FeV2O6 (C2/c) by r²SCAN+U -> ρ_calc 2.86 g cm⁻³, energy above the convex hull of competing phases 59 meV atom⁻¹